Simulation summary

GW (G0W0 from r2SCAN) predicts that Li2PbGeO4 [I-42m] (start: r²SCAN) has a calculated Eg of 4.58 eV.